## InGa3Al2As2Sb4 (P1), P1 order with 43% unlike pairs
DFT-HSE06 results
formation energy per atom: -0.3 eV/atom